Computed values

formula	symmetry	case	functional	computed bandgap [eV]
Ge3As4	I-43d, #220	same cell size and shape as Zr3As4	HSE	0.0
Rb3BiSe4	I-43m, #217	-	HSE	1.8